First-principles data

Formula & Space group & Method & Result \\
\hline
Cs$_{2}$Li$_{2}$SnCl$_{6}$ & #12 & r²SCAN+rVV10 & m$_{h}$ at 4° to [001] 1.2 m_e; hole effective mass along [010] 1.6 m_e; hole effective mass at 4° from the a* axis 12 m_e \\
LaMgIn$_{3}$ & #119 & r²SCAN & V$_{zz}$(La) 6.15 ×10²¹ V/m²; η$_{Q}$(La) 0.00; magnitude of the La quadrupole coupling constant 30.6 MHz; highest nuclear quadrupole resonance frequency of lanthanum 6.57 MHz; V$_{zz}$(Mg) -1.04 ×10²¹ V/m²; η$_{Q}$(Mg) 0.00 \\